Calculated properties

- AmSb5O12 [R-3m]: r2SCAN site moments (Am) 5.71 μB
- Pu4NaBr10 [I4/m]: r2SCAN+U site moments (Pu) 5.48 μB
- Mn2K3O8 [R-3m]: r2SCAN+U site moments (Mn) 0.49 μB
- SrMg2VF8 [Cmmm]: r2SCAN+U site moments (V) 2.27 μB
- CrCoRbF6 [C2/m]: r2SCAN+U site moments (Co) 2.63 μB
- MoVNbTa [Imm2]: r2SCAN site moments (V) 0.55 μB, site moments (Mo) -0.05 μB
- CoZrSi [Pnma]: r2SCAN site moments (Co) 0.84 μB
- YGdAs2 [R-3m]: r2SCAN+rVV10 site moments (Gd) 7.02 μB, site moments (As) -0.05 μB
- CoZr3N [Cmcm]: r2SCAN site moments (Co) 1.13 μB
- ZrSc2 [Cmcm]: r2SCAN site moments (Sc) 0.06 μB, site moments (Zr) 0.25 μB
- AmLi5O6 [C2/m]: r2SCAN site moments (Am) 2.28 μB
- HfAg2 [I4/mmm]: r2SCAN site moments (Hf) 0.19 μB
- Co2Pt3Cu [P4/mmm]: r2SCAN site moments (Co) 2.22 μB, site moments (Cu) 0.04 μB
- In3ScY5 [P-62m]: r2SCAN site moments (Sc) 0.54 μB
- Cu6Sr4F19 [I23]: r2SCAN site moments (Cu) 0.66 μB
- EuAl2O(BO3)2 [R32]: r2SCAN site moments (Eu) 6.79 μB
- Ni2Co5Fe [I4/mmm]: r2SCAN site moments (Fe) 2.90 μB, site moments (Ni) 0.78 μB
- Ni14RuGa [Amm2]: r2SCAN site moments (Ru) 0.92 μB
- Pu2CdCuO8 [Cmmm]: r2SCAN site moments (Cu) -0.68 μB, site moments (Pu) 1.90 μB
- NiCuLa2O6 [R-3]: r2SCAN+U site moments (Cu) 0.80 μB, site moments (Ni) -0.75 μB, site moments (O) 0.16 μB
- Ru2CuCsO8 [R-3]: r2SCAN site moments (Cu) -0.42 μB, site moments (Ru) 0.51 μB
- TiVO4 [I41md]: r2SCAN+U site moments (V) 0.82 μB
- Na4UPu3Se8 [R-3m]: r2SCAN+rVV10 site moments (U) 2.53 μB
- Fe2Gd5B6 [R-3m]: r2SCAN site moments (Fe) -1.71 μB